DFT results

* AgAuCuBi [P3m1]: r²SCAN+D3(BJ) (remark: doubtful) mean Fermi velocity 9.258 10⁵ m/s